Simulation summary

Formula  Symmetry  System  Theory  Remark  Result  measured
C2TiV  R-3m  (10-10) surface plane, 5.2 Å film  DFT-PBE  -  vacuum work function 4.08 eV  -
CoGe  Pm-3m  (110) surface plane, 10.4 Å film  DFT (LDA)  doubtful  vacuum work function 4.91 eV  -
Co3Ni2Ru  P3m1  -  PET-OMat-S (machine-learned potential)  without LO-TO splitting  maximum zone-center phonon frequency (no LO-TO splitting) 284 1/cm  -
GaIn2Sb3  Imm2  (010) surface plane, 6.8 Å film  DFT (LDA)  doubtful: it includes the strain energy of another functional's geometry  specific surface energy 0.59 J/m²  -
fct CoPt  -  (110) surface plane, 11.4 Å film  DFT-PBE  -  density of states N(E) averaged over approximately E_F ± 0.2 eV 1.284 states/eV per atom; spin polarization near the Fermi level -75.82 %; largest atomic spin magnetic moment 2.053 Bohr magnetons  -
InO3Sc  R32  -  DFT-PBEsol  -  lattice parameter a 5.399 Å; c-axis length 14.45 Å; ρ 5.674 g/cm3; mean NN distance 2.093 Å; mean In–neighbor distance (6 nearest neighbors) 2.194 Å  -
Mo3N4V  P-3m1  -  r2SCAN+rVV10  -  density of states N(E) averaged over approximately E_F ± 0.4 eV 0.392 states/eV per atom  -
CaI8Pb3  P-3m1  -  PBE+D3(BJ)  -  computed E_gap 2.64 eV  -
zinc-blende MgSe  F-43m  I substituting for Se, 12.5% I  DFT-PBE  -  computed largest energy gap near the Fermi level 1.790 eV; computed energy gap between occupied and unoccupied states 0.000 eV  undoped MgSe (zinc blende, F-43m): band gap 4.05 eV (300 K)
BiF6Na  Fm-3m  (001) surface plane, 4.3 Å film  DFT-PBEsol  -  specific surface energy 0.09 J/m²  -
BGaSb2  P3m1  neutral gallium on the antimony site (next to 4 B), 32-atom cell  WC  -  density of states N(E) averaged over approximately E_F ± 0.4 eV 0.141 states/eV per atom  -
AgGaTe2  I-42d  (110) surface plane, 8.9 Å film  DFT (LDA)  -  conduction band minimum below the vacuum level 4.18 eV  -
GaSbSrZr  Amm2  (010) surface plane, 4.2 Å film  DFT-PBE  doubtful  density of states N(E) averaged over approximately E_F ± 0.2 eV 0.817 states/eV per atom  -
AlInPSb  Pmm2  neutral antimony on the aluminum site, 32-atom cell, from the pure elements  DFT (LDA)  doubtful: it includes the strain energy of another functional's geometry  formation enthalpy 1.54 eV  -
SSeTe2Zn4  Cm  -  SevenNet-l3i5 (machine-learned potential)  -  Hill shear modulus 20.24 GPa; modulus of elasticity (Hill average) 53.89 GPa  -
Fe  -  (111) surface slab, about 7 Å thick  DFT-r2SCAN  -  magnetic moment 2.70 Bohr magnetons per atom  -
β-Cl2Mg  P-3m1  under +1% of biaxial strain in the (0001) plane  rVV10  -  computed largest energy gap near the Fermi level 4.957 eV; computed energy gap between occupied and unoccupied states 4.957 eV  unstrained Cl2Mg (R-3m): band gap 9.2 eV
Sc5AlN6  C2/m  (100) surface, 6.7 Å film  DFT (LDA)  -  computed E_gap 0.36 eV  -
Mo5Ti2  C2/m  -  DFT-PBE  -  density of states N(E) averaged over approximately E_F ± 0.2 eV 0.837 states/eV per atom  -
HfSnO4  P-421m  Ge substituting for Hf, 1 in 4  DFT-PBEsol  -  lattice parameter a 4.757 Å; c-axis length 6.352 Å; average of the 6 shortest interatomic distances from the doping site 1.942 Å; volume change per atom -3.118 %  -
As2AuBa2Pt  P-6m2  (11-20) surface plane, 8.9 Å film  DFT-PBE  -  specific surface energy 0.65 J/m²  -
In3GaTe4  I-42m  (100) surface, 12.3 Å film  PET-OMat-S (machine-learned potential)  -  specific surface energy 0.10 J/m²  -
Pt2SSe3  -  2D sheet  PET-OMat-S (machine-learned potential)  -  max. Γ phonon freq. (computed cell) 296.4 1/cm  -
geikielite (MgO3Ti)  -  (0001) surface plane, 9.2 Å film  DFT-PBEsol  -  conduction band minimum below the vacuum level 2.34 eV  -
Cd5S5SeZn  P2  chlorine at the sulfur position (site 2 of 3), 1 in 10  SevenNet-l3i5 (machine-learned potential)  -  substitutional energy -0.29 eV  -
Ba2O6SnTi  Fm-3m  -  PET-OMAD-S+D3(BJ) (machine-learned potential)  -  elastic Debye temperature θ_D 548.3 K  -
Cs2Se3  Cmc21  -  revTPSS  doubtful: it includes the strain energy of another functional's geometry  formation energy -0.90 eV/atom  -
MnP-type PdSi  Pnma  carbon at the silicon position, 1 in 16  PET-OMat-S (machine-learned potential)  -  substitutional energy 3.25 eV  -
Ni3RuSi8  Pm-3m  neutral silicon vacancy, 24-atom cell  DFT-PBE  -  mean outward NN displacement Δr around the defect -0.003 Å; displacement d_max of the most displaced host atom 0.035 Å  -
Cs2Ni3Se4  Fmmm  (110) surface plane, 5.4 Å film  DFT-PBE  -  conduction band minimum below the vacuum level 2.87 eV  -
AsBi4Sb3  R3m  -  PET-OMAD-S (machine-learned potential)  -  elastic modulus C44 25.90 GPa; max. Γ phonon freq. (computed cell) 138.9 1/cm; mixing enthalpy with respect to R3m BiSb and R3m BiAs 13.09 meV per atom  -
3C-CSi  -  (110) surface plane, 9.2 Å film, hydrogen-capped  DFT-PBEsol  -  conduction band minimum below the vacuum level 3.19 eV  -